Simulation summary

Cd5STe4 (R3m) by r²SCAN → heat of formation -0.58 eV/atom
monoclinic lithium yttrium bismuth sulfide Li₂YBiS₄ (C2/m) by GGA-PBEsol → heat of formation -1.34 eV/atom
monoclinic titanium ruthenium oxide TiRu₃O₈ (P2/m) by SevenNet-l3i5 (machine-learned potential) → heat of formation -1.48 eV/atom
hexagonal molybdenum zirconium nitride Mo₂ZrN₃ (P6₃/mmc) by PET-MAD-S 1.6 (machine-learned potential) → heat of formation -0.80 eV/atom